Simulation summary

Crystal & System & Theory & Remark & Result \\
\hline
clean Mo(110) surface & reaction [C5H7O2]* + Mo(NtBu)2(NMe2)2 → NMe2* + [C5H7O2]Mo(NtBu)2(NMe2)* (Mo(NtBu)2(NMe2)2 = bis(tert-butylimido)bis(dimethylamido)molybdenum) at a full inhibitor layer of acetylacetone (enol) (bound by Hacac → C5H7O2* + ½ H2; 3.3 per nm²), less one molecule per cell,, 1.54 nm² surface unit cell & optB88-vdW//r²SCAN+rVV10 & not checked against measurements; from a constrained structure, not a true saddle & E_TS − E(separated reactants) 1.09 eV; activation barrier from the adsorbed state 2.22 eV \\
a-Al2O3 with an OH site density of 7.2 sites/nm² & reaction [C2H3O2]* + Mo(CO)6 → [C2H3O2]Mo(CO)5* + CO at a full inhibitor layer of acetic acid (bound by AcOH + OH* → C2H3O2* + H2O; 5.4 per nm²), 1.11 nm² surface unit cell & HSE06-D3(BJ)//r²SCAN+rVV10 & not checked against measurements; one patch of a glass that a learned potential made; the reference layer relaxed to a lower form; the slab has a lower form & E_TS − E(separated reactants) 0.76 eV; activation barrier from the adsorbed state 1.31 eV; ΔE, separated reactants → adsorbed products 0.18 eV; energy of the separated products relative to the separated reactants 0.35 eV \\
pristine TiN(100) & reaction MoCl5 → MoCl4* + Cl* at a full inhibitor layer of pyrrole (bound by pyrrole → C4H4N* + ½ H2; 3.9 per nm²), less one molecule per cell,, 1.78 nm² surface unit cell & optB88-vdW//r²SCAN+rVV10 & not checked against measurements; from a constrained structure, not a true saddle; the inhibitors move aside, over an unknown barrier & E_TS − E(separated reactants) -2.67 eV; ΔE_TS = E_TS(with inhibitor) − E_TS(without inhibitor), best site on each surface 2.40 eV \\
amorphous Si3N4 with 4.3 NH2 and 4.3 NH per nm² & reaction N-H* + Ru(tmm)(CO)3 → N-Ru(CO)3(tmm·H)* (Ru(tmm)(CO)3 = tricarbonyl(trimethylenemethane)ruthenium) at a full inhibitor layer of butylamine (bound by BuNH2 → C4H11N*; 1.7 per nm²), less one molecule per cell,, 1.16 nm² cell & r²SCAN+rVV10 & not checked against measurements; a lower path may exist; from a constrained structure, not a true saddle; its edge-sharing tetrahedra may be unusually reactive; one patch of a glass that a learned potential made; the slab has a lower form; the true top may be higher & E_TS − E(separated reactants) 0.24 eV; activation barrier from the adsorbed state 0.98 eV; ΔE_TS = E_TS(with inhibitor) − E_TS(without inhibitor), best site on each surface -0.13 eV \\
clean Cu(111) surface & reaction [C2H3O2]* + AlMe3 → Me* + [C2H3O2]AlMe2* (AlMe3 = trimethylaluminium) at a full inhibitor layer of acetic acid (bound by AcOH → C2H3O2* + ½ H2; 6.7 per nm²), 1.48 nm² surface unit cell & rev-vdW-DF2//r²SCAN+rVV10 & not checked against measurements; the top may be a constrained point on the way into the layer & E_TS − E(separated reactants) 0.15 eV \\
bare Ru(0001) & reaction [C4H7O]* + Ru(dmbd)(CO)3 → [C4H7O]Ru(dmbd)(CO)2* + CO (Ru(dmbd)(CO)3 = tricarbonyl(2,3-dimethylbutadiene)ruthenium) at a full inhibitor layer of butanal (bound by butanal → C4H7O* + ½ H2; 3.8 per nm²), less one molecule per cell,, 1.57 nm² cell & rev-vdW-DF2//r²SCAN+rVV10 & not checked against measurements; a spectator ligand has slipped on or left its metal & E_TS − E(separated reactants) 0.15 eV; activation barrier from the adsorbed state 0.85 eV; ΔE, separated reactants → adsorbed products -0.05 eV \\
bare W(110) & reaction Mo(NMe2)4 → C8H23MoN4* + H* (by C-H scission; Mo(NMe2)4 = tetrakis(dimethylamido)molybdenum) at a full inhibitor layer of acetylacetone (enol) (bound by Hacac → C5H7O2* + ½ H2; 2.7 per nm²), less one molecule per cell,, 1.48 nm² cell & rev-vdW-DF2//r²SCAN+rVV10 & not checked against measurements; an unconfirmed saddle & E_TS − E(separated reactants) -0.35 eV; ΔE_TS = E_TS(with inhibitor) − E_TS(without inhibitor), best site on each surface 3.47 eV \\
amorphous SiOCN with 11% H (modelled as Si40O40N18C10H14) & reaction Si-N + NH3 → Si-NH2 + H-N of one molecule with one Si-N bond, at one 1.75 Å bond picked for a low transition state and for a low product, with the attacked Si bonded to 2 O and 2 N, and the leaving N to 3 Si at angles of 125° and 126° to the bond & r²SCAN on r²SCAN+rVV10 geometries & barely checked against measurements; the glass is a bond-switching model; probably about 0.2 eV too low, to judge by coupled cluster on molecules & transition state energy E_TS (referenced to the free gas and pristine glass) 0.68 eV; reaction barrier measured from the molecule's most stable state beside the bond 1.12 eV \\
a-HfO2 with an OH site density of 6.7 sites/nm² & reaction O-H* + Hf(NMe2)4 → O-Hf(NMe2)3* + HNMe2 (Hf(NMe2)4 = tetrakis(dimethylamido)hafnium) at a full inhibitor layer of 2,2,6,6-tetramethyl-3,5-heptanedione (enol) (bound by Hthd + OH* → C11H19O2* + H2O; 1.7 per nm²), 1.19 nm² surface unit cell & rev-vdW-DF2//r²SCAN+rVV10 & not checked against measurements; a surface atom is drawn up, over an unknown barrier; an unconfirmed saddle; one patch of a glass that a learned potential made & E_TS − E(separated reactants) 1.42 eV; activation barrier from the adsorbed state 1.99 eV; ΔE_TS = E_TS(with inhibitor) − E_TS(without inhibitor), best site on each surface 3.09 eV \\
organosilicate glass (SiCOH) with one methyl group to each Si (modelled as Si22C22O33H66) & reaction Si-CH3 + H2 → Si-H + CH4 of one molecule with one Si-CH3 bond, at one 1.86 Å bond picked for a low transition state, with the attacked Si bonded to 2 O and 2 C, and the leaving C to 3 H and 1 Si at angles of 110°, 111° and 112° to the bond & r²SCAN+rVV10 & barely checked against measurements; the glass is a bond-switching model; other bonds change too; probably about 0.2 eV too low, to judge by coupled cluster on molecules & transition state energy E_TS (referenced to the free gas and pristine glass) 2.77 eV; reaction barrier measured from the molecule's most stable state beside the bond 2.84 eV \\
Si44N62H26 supercell representing amorphous SiN:H with 20 at% H & reaction Si-N + H2 → Si-H + H-N of one molecule with one Si-N bond, min. found across such bonds & r²SCAN on r²SCAN+rVV10 geometries & barely checked against measurements; the glass is a bond-switching model; probably about 0.2 eV too low, to judge by coupled cluster on molecules; the attacked bond doesn't fully break & transition state energy E_TS (referenced to the free gas and pristine glass) 1.33 eV \\
a-SiO2 with an OH site density of 4.1 sites/nm² & reaction O-H* + MoF6 → O-MoF5* + HF at a full inhibitor layer of bis(dimethylamino)dimethylsilane (bound by SiMe2(NMe2)2 + H* → SiC4H12N* + C2H7N; 2.1 per nm²), less one molecule per cell,, 1.45 nm² surface unit cell & r²SCAN+rVV10 & not checked against measurements; one patch of a glass that a learned potential made; the reference layer relaxed to a lower form; the slab has a lower form & E_TS − E(separated reactants) 0.44 eV; ΔE, separated reactants → adsorbed products -0.29 eV; energy of the separated products relative to the separated reactants 0.07 eV \\
a-TiO2 with an OH site density of 4.1 sites/nm² & reaction Ru(tmm)(CO)3 → Ru(tmm)(CO)2* + CO (Ru(tmm)(CO)3 = tricarbonyl(trimethylenemethane)ruthenium) at a full inhibitor layer of butylphosphonic acid (bound by BuPO3H2 + OH* → PC4H10O3* + H2O; 3.4 per nm²), 1.46 nm² surface unit cell & rev-vdW-DF2//r²SCAN+rVV10 & not checked against measurements; one patch of a glass that a learned potential made & E_TS − E(separated reactants) 1.80 eV; activation barrier from the adsorbed state 2.45 eV; ΔE_TS = E_TS(with inhibitor) − E_TS(without inhibitor), best site on each surface 0.75 eV; ΔE, separated reactants → adsorbed products 1.25 eV; energy of the separated products relative to the separated reactants 1.39 eV \\
hydroxylated m-ZrO2(-111) surface (4.5 bridging OH/nm²) & reaction [C5H7O2]* + Hf(NMe2)4 → NMe2* + [C5H7O2]Hf(NMe2)3* (Hf(NMe2)4 = tetrakis(dimethylamido)hafnium) at a full inhibitor layer of acetylacetone (enol) (bound by Hacac + OH* → C5H7O2* + H2O; 3.0 per nm²), 1.33 nm² surface unit cell & ωB97M-V//r²SCAN+rVV10 & not checked against measurements; from a constrained structure, not a true saddle & E_TS − E(separated reactants) 3.15 eV; activation barrier from the adsorbed state 3.84 eV \\
GeO2 (amorphous) & reaction Ge-O + H2 → Ge-H + H-O of one molecule with one Ge-O bond, for one representative 1.74 Å Ge–O bond, attacked Ge coordinated by 4 O, leaving O by 2 Ge, Ge–O–Ge angle 126° & r²SCAN on r²SCAN+rVV10 geometries & barely checked against measurements; a learned potential made the glass; probably about 0.2 eV too low, to judge by coupled cluster on molecules; reducing the cations instead may be far more favourable & transition state energy E_TS (referenced to the free gas and pristine glass) 2.17 eV; reaction barrier measured from the molecule's most stable state beside the bond 2.17 eV \\
hydroxylated wurtzite ZnO(0001) surface with a bridging OH density of 5.6 nm⁻² & reaction O-ZnEt* + O3 → O-Zn(CH2CH2-OOOH)* (oxidant's insertion; following O-H* + ZnEt2 → O-ZnEt* + C2H6; the grafted Zn is bonded to one O and one OH of the surface), surface cell area 1.08 nm² & r²SCAN+rVV10 & not checked against measurements; a higher saddle may lie on the way; a spin crossing wasn't calculated; one determinant describes ozone poorly; the polar slab has an unscreened field & saddle-point energy relative to the separated reactants -0.47 eV; reverse activation energy 1.91 eV \\
HfAl2O5 (amorphous) & reaction Al-O + NH3 → Al-NH2 + H-O of one molecule with one Al-O bond, min. found across such bonds & r²SCAN+rVV10 & barely checked against measurements; a learned potential made the glass; probably about 0.2 eV too low, to judge by coupled cluster on molecules; the search is unsure in glasses with a metal; includes a lasting rearrangement of the glass & transition state energy E_TS (referenced to the free gas and pristine glass) 0.57 eV \\
amorphous MoO3 with 4.1 OH/nm² (model of the native oxide on Mo) & reaction O-[C6H11]* + MoCl5 → O-MoCl4* + [C6H11]Cl at a full inhibitor layer of 3-hexyne (bound by hexyne + H* → C6H11*; 2.7 per nm²), 1.46 nm² surface unit cell & r²SCAN+rVV10 & not checked against measurements; a structure isn't fully relaxed; from a constrained structure, not a true saddle; one patch of a glass that a learned potential made & E_TS − E(separated reactants) 1.83 eV; activation barrier from the adsorbed state 2.69 eV \\
hydrogenated amorphous silicon carbonitride (SiCN:H) with 39% H (modelled as Si36N22C28H54) & reaction Si-C + H2 → Si-H + H-C of one molecule with one Si-C bond, at one 1.89 Å bond picked as typical, with the attacked Si bonded to 1 N and 3 C, and the leaving C to 4 Si at angles of 89°, 104° and 132° to the bond & r²SCAN+rVV10 & barely checked against measurements; the glass is a bond-switching model; probably about 0.2 eV too low, to judge by coupled cluster on molecules & transition state energy E_TS (referenced to the free gas and pristine glass) 3.23 eV; reaction barrier measured from the molecule's most stable state beside the bond 3.13 eV \\
clean Co(0001) surface & reaction [C6H5N]H* + HfCl4 → [C6H5N]HfCl3* + HCl at a full inhibitor layer of aniline (bound by aniline → C6H6N* + ½ H2; 2.0 per nm²), 1.47 nm² surface unit cell & rev-vdW-DF2//r²SCAN+rVV10 & not checked against measurements; from a constrained structure, not a true saddle; the true top may be higher & E_TS − E(separated reactants) -0.49 eV; activation barrier from the adsorbed state 1.30 eV \\
Cu2O(100) with 5.6 bridging OH per nm² (a model of copper's native oxide) & reaction HfI4 → HfI3* + I* (with one of the surface's OH pulled off it and onto the Hf in the product's settled form), 1.43 nm² cell & rev-vdW-DF2//r²SCAN+rVV10 & r2SCAN+rVV10 missed its lab check on barriers; a lower path may exist; the saddle covers only part of the step & E_TS − E(separated reactants) -1.09 eV \\
amorphous ZrSiO4 & reaction Zr-O + H2O → Zr-OH + H-O of one molecule with one Zr-O bond, at one 2.07 Å bond picked for a low transition state, with the attacked Zr bonded to 5 O, and the leaving O to 3 Zr at angles of 99° and 155° to the bond & rev-vdW-DF2 on r²SCAN+rVV10 geometries & barely checked against measurements; a learned potential made the glass; other bonds change too; probably about 0.2 eV too low, to judge by coupled cluster on molecules; the search is unsure in glasses with a metal; the attacked bond doesn't fully break & transition state energy E_TS (referenced to the free gas and pristine glass) -0.74 eV; reaction barrier measured from the molecule's most stable state beside the bond 0.41 eV \\